Calculated properties

1. LiAgO (Cmmm): GGA-PBEsol average volume per atom 12 A^3/atom
2. triclinic Sn₃STe₂Se₃ (P1): r2SCAN+D3(BJ) (remark: doubtful: it relaxed to a cell whose proportions differ from the given one's by over 8%) average volume per atom 28 A^3/atom